Calculations on cubic Al3Ti (biaxial ε_∥ = -0.5%, (001) plane) with DFT (PBEsol) yield a lowest zone-center optical phonon frequency (negative if imaginary) of 262.3 cm⁻¹.
Calculations on Mg2Sc2Ni (Fmmm) with DFT (PBEsol) yield a cell volume per atom of 19.7 Å³/atom.